First-principles data

According to optB88-vdW, Pt$_3$SSe$_5$ (P3m1, No. 156) has a mean atomic volume of 21.7 A^3/atom.